Computed values

Formula & Space group & Case & Method & Result \\
\hline
Zr$_3$Ru$_4$Al & Pmmm, #47 & 99Ru nuclear gamma resonance (NGR) spectrum & r2SCAN & average Mössbauer isomer shift (IS) referenced to ruthenium metal -0.18 mm/s \\
TlPO$_3$ & P2$_1$/c, #14 & - & r2SCAN & mean atoms-in-molecules (AIM) charge on Tl 0.85 e; mean atoms-in-molecules (AIM) charge on P 3.84 e; mean atoms-in-molecules (AIM) charge on O -1.56 e \\
Cr$_2$Co$_3$Zn & P4/mmm, #123 & - & r2SCAN & average Bader volume of Cr 9.9 Å^3; average Bader volume of Co 12.2 Å^3; average Bader volume of Zn 11.8 Å^3 \\
Zr$_5$Ir & C2/m, #12 & - & r2SCAN & hyperbolic bandwidth 0.00 eV; absorptive part ε$_2$ of the interband dielectric function averaged from 800 to 2500 nm 46 \\
AcNpO$_4$ & C2/c, #15 & 237Np nuclear gamma resonance (NGR) spectrum & r2SCAN & Np isomer shift δ (vs. NpAl$_2$) -28 mm/s \\
KScPuBr$_6$ & P-31c, #163 & - & r²SCAN+rVV10 & computed band-gap energy 0.2 eV \\
Rb$_2$PtF$_8$ & C2/m, #12 & - & r2SCAN & mean atoms-in-molecules (AIM) charge on Rb 0.94 e; mean atoms-in-molecules (AIM) charge on Pt 2.33 e; mean atoms-in-molecules (AIM) charge on F -0.53 e \\
YPdCu4 & F-43m & - & r2SCAN & unscreened free-electron (Drude) plasma energy 4.71 eV; lowest bulk plasmon energy 9.25 eV; localised surface plasmon Q factor (−ε$_1$/ε$_2$) for 633 nm light 0.08; percentage of solar radiation absorbed by an opaque slab 37 %; light transmittance τ$_v$ of a 10 nm layer 29 %; absorptive part ε$_2$ of the interband dielectric function averaged from 800 to 2500 nm 40 \\
CaMg$_4$Ir & Pmma, #51 & - & r2SCAN & ρ × λ (worst axis) 31.6 ×10⁻¹⁶ Ω m² \\
Sc$_4$Ni$_2$PdIn & R-3m, #166 & - & r2SCAN & n(Sc 3d) per atom summed over filled states 1.8; band center ε_3d − E$_F$ of occupied Sc states -2.03 eV; n(Ni 3d) per atom summed over filled states 8.9; band center ε_3d − E$_F$ of occupied Ni states -1.76 eV; n(Pd 4d) per atom summed over filled states 9.3; band center ε_4d − E$_F$ of occupied Pd states -3.92 eV \\
TiNiAg & I4mm & - & r2SCAN & B$_0$ 150 GPa \\
Na2Li2SrBi2 & R-3m & - & r²SCAN+rVV10 & closest Li–Bi contact distance 2.86 angstrom; closest Na–Li contact distance 3.25 angstrom; closest Sr–Bi contact distance 3.55 angstrom \\
C14H16CdN2O6S & C2/c & - & r²SCAN+rVV10 shifted to the HSE06 gap & refractive index n (λ → ∞) 1.85; ion-clamped dielectric constant 3.41; real refractive index (589 nm) 1.92; Δn (long-wavelength limit) 0.425; refractive-index anisotropy at 589 nm 0.527; Abbe number V$_d$ 14 \\
Mg$_3$Ag$_2$Sn & P4/mmm, #123 & - & r2SCAN & Re(ε) at 633 nm -28; imaginary relative permittivity (2nk) at 633 nm 15 \\
HfPd$_8$Zn$_2$ & C2/m, #12 & - & r2SCAN & computed band-gap energy 0.0 eV \\
CdRhNpO$_6$ & P-31c, #163 & - & r2SCAN & magnitude of the O quadrupole coupling constant 4.90 MHz; highest pure quadrupole resonance frequency of oxygen 1.32 MHz \\
KMoOCl4 & P21/c & - & r²SCAN+U+rVV10 & average electron effective mass 13.00 m_0 \\
Na$_3$Sc$_3$PuS$_8$ & R-3m, #166 & - & r2SCAN & Pu magnetic moment 3.97 μ_B \\
La$_{10}$Bi$_3$Te$_3$ & P-62m, #189 & - & r²SCAN+rVV10 & ρ × λ (worst axis) 40.8 ×10⁻¹⁶ Ω m² \\
InGaThBr6 & P-31c & - & r²SCAN+rVV10 & atomic volume 37 Å^3/atom \\
Hf2CoGe2 & C2/m & - & r2SCAN & closest Co–Ge contact distance 2.30 angstrom; closest Hf–Ge contact distance 2.72 angstrom \\
Lu$_2$WO$_6$ & P2$_1$2$_1$2$_1$, #19 & - & r2SCAN & n(O 2p) per atom summed over filled states 4.9; occupied O 2p band center relative to the valence band maximum -2.21 eV \\
Rb$_2$CoPt$_2$Se$_4$ & C2/m, #12 & - & r²SCAN+rVV10 & n(Rb 4p) per atom summed over filled states 6.0; occupied Rb 4p band center relative to the valence band maximum -11.79 eV; n(Co 3d) per atom summed over filled states 7.8; occupied Co 3d band center relative to the valence band maximum -1.61 eV; n(Pt 5d) per atom summed over filled states 8.8; occupied Pt 5d band center relative to the valence band maximum -3.09 eV \\
BaMgAlSn$_2$ & I-4m2, #119 & - & r2SCAN & mean atoms-in-molecules (AIM) charge on Ba 1.25 e; mean atoms-in-molecules (AIM) charge on Mg 1.50 e; mean atoms-in-molecules (AIM) charge on Al 0.52 e; mean atoms-in-molecules (AIM) charge on Sn -1.64 e \\
SrAu$_4$Al$_2$ & I4/mmm, #139 & - & r2SCAN & formation energy -0.6 eV per atom \\
LiMn3S4F2 & P-3m1 & - & r²SCAN+rVV10 & F magnetic moment 0.09 μ_B \\
PbCuAsO$_4$ & P-1, #2 & - & r2SCAN & electron effective mass m$_e$* at 16° to [110] 0.57 m_0; effective mass m$_n$* for electrons 29° away from the a axis 0.70 m_0; electron effective mass in a direction tilted 12 degrees from the perpendicular to the ab plane 1.4 m_0 \\
ScCuAuZn & F-43m & - & r2SCAN & electronic DOS at the Fermi energy 0.50 per eV per atom \\
SrPt$_2$Ge & Pnma, #62 & - & r2SCAN & ρ × λ (worst axis) 31.4 ×10⁻¹⁶ Ω m² \\
Ni$_3$TiSn$_2$(PO$_4$)$_6$ & R3, #146 & - & r²SCAN+U & effective density of states in the valence band at 300 K 4.2e+20 cm^-3; spacing between the uppermost valence band and the next one of like spin 0.00 eV; depth of the opposite-spin valence-band top below the VBM 0.10 eV \\
CaLa$_5$Ir$_4$ & C2/m, #12 & - & r2SCAN & Ca 3d partial density of states at the Fermi level per eV per Ca atom 0.21; La 5d partial density of states at the Fermi level per eV per La atom 0.48; La 4f partial density of states at the Fermi level per eV per La atom 0.044; Ir 5d partial density of states at the Fermi level per eV per Ir atom 0.17 \\
Sc$_{11}$Ru$_4$ & Fm-3m, #225 & - & r2SCAN & Sc 3d partial density of states at the Fermi level per eV per Sc atom 0.43; Ru 4d partial density of states at the Fermi level per eV per Ru atom 0.18 \\